Task: estimate the DFT-PBEsol result for the (105) face of niobium monoarsenide (NbAs) in I4_1md, #109.
Answer: surface energy per unit area 2.18 J/m^2